First-principles data

Calculations on SnO2 (P63/mmc) with r2SCAN yield a density of 2.897 g/cm³, a mean distance to the nearest neighbour of 1.914 Å, a lattice constant a of 6.253 Å, a lattice constant c of 10.20 Å and a mean distance from the Sn site to its 4 nearest neighbours of 1.914 Å. In the lab, SnO2 (cassiterite, P42/mnm) shows a density of 6.95 g/cm³ (single crystal).

With r2SCAN, we obtain for cubic AgTi (Pm3̄m, #221) a density of 7.403 g/cm³, a mean distance to the nearest neighbour of 2.831 Å, a lattice constant a of 3.269 Å and a mean distance from the Ag site to its 8 nearest neighbours of 2.831 Å.

Calculations on HfZr2S5Te (P1) (P1 order with 56% unlike pairs) with HSE06+D3 yield a density of 4.801 g/cm³, a mean distance to the nearest neighbour of 2.577 Å, a lattice constant a of 6.404 Å, a lattice constant b of 7.323 Å and a lattice constant c of 9.726 Å.

Calculations on Cr3Cu (Cmmm) with r2SCAN yield a density of 8.006 g/cm³, a mean distance to the nearest neighbour of 2.419 Å, a lattice constant a of 2.866 Å, a lattice constant b of 3.896 Å, a lattice constant c of 8.154 Å and a mean distance from the Cr site to its 14 nearest neighbours of 2.612 Å.

Calculations on trigonal AuAcTeO₆ (P312, #149) with r2SCAN yield a density of 7.853 g/cm³, a mean distance to the nearest neighbour of 2.028 Å, a lattice constant a of 5.484 Å, a lattice constant c of 5.259 Å and a mean distance from the Au site to its 6 nearest neighbours of 2.200 Å.

Calculations on trigonal NiLaO₆Br (P312, #149) with HSE06 (remark: not the ground state; doubtful: two programs disagree under PBEsol) yield a density of 5.483 g/cm³, a mean distance to the nearest neighbour of 1.873 Å, a lattice constant c of 5.084 Å and a mean distance from the Br site to its 6 nearest neighbours of 1.771 Å.

Calculations on NpCuNO (P4/nmm) with PBEsol yield a density of 11.99 g/cm³, a mean distance to the nearest neighbour of 2.211 Å, a lattice constant a of 3.457 Å, a lattice constant c of 7.667 Å and a mean distance from the N site to its 4 nearest neighbours of 2.187 Å.

Calculations on cubic Fe₃MoTe₄ (P4̄3m, #215) with PBEsol yield a density of 6.855 g/cm³, a mean distance to the nearest neighbour of 2.551 Å, a lattice constant a of 5.723 Å and a mean distance from the Fe site to its 4 nearest neighbours of 2.538 Å.

Calculations on orthorhombic Cs₄Li₂PBi (Amm2, #38) with HSE06 yield a density of 4.011 g/cm³, a mean distance to the nearest neighbour of 3.101 Å, a lattice constant a of 6.691 Å, a lattice constant b of 11.55 Å, a lattice constant c of 8.418 Å and a mean distance from the Li site to its first shell of neighbours of 2.373 Å.

Calculations on triclinic SnZnCuAgSe₄ (P1, #1) with HSE06 yield a density of 5.579 g/cm³, a mean distance to the nearest neighbour of 2.491 Å, a lattice constant a of 7.086 Å, a lattice constant b of 7.100 Å and a lattice constant c of 13.21 Å.

Calculations on triclinic Pd₃ZrTe₂Se₆ (P1, #1) with r2SCAN yield a density of 6.655 g/cm³, a mean distance to the nearest neighbour of 2.561 Å, a lattice constant a of 6.754 Å, a lattice constant b of 6.971 Å, a lattice constant c of 7.569 Å and a mean distance from the Zr site to its 6 nearest neighbours of 2.738 Å.

With PBEsol, we obtain for CoPd2Pt4 (R3m) a density of 17.41 g/cm³, a mean distance to the nearest neighbour of 2.658 Å, a lattice constant a of 2.723 Å, a lattice constant c of 46.87 Å and a mean distance from the Pt site to its 12 nearest neighbours of 2.748 Å.

With r2SCAN, we obtain for CuInOTe (P4/nmm) a density of 7.275 g/cm³, a mean distance to the nearest neighbour of 2.414 Å, a lattice constant a of 3.919 Å, a lattice constant c of 9.570 Å and a mean distance from the In site to its 4 nearest neighbours of 2.203 Å.

Calculations on YAgGa (C2/m) with PBEsol yield a density of 7.240 g/cm³, a mean distance to the nearest neighbour of 2.724 Å, a lattice constant a of 10.37 Å, a lattice constant b of 4.476 Å, a lattice constant c of 7.086 Å and a β of the conventional cell of 132.0 °.

Calculations on orthorhombic Hg₂Cd₃S₅ (Imm2, #44) with r2SCAN yield a density of 5.798 g/cm³, a mean distance to the nearest neighbour of 2.551 Å, a lattice constant a of 4.179 Å, a lattice constant b of 20.86 Å, a lattice constant c of 5.904 Å and a mean distance from the S site to its 4 nearest neighbours of 2.557 Å.

Calculations on cubic Cu₂AgRbH₄ (F4̄3m, #216) with HSE06 yield a density of 5.039 g/cm³, a mean distance to the nearest neighbour of 2.002 Å, a lattice constant a of 7.534 Å and a mean distance from the Ag site to its 20 nearest neighbours of 3.179 Å.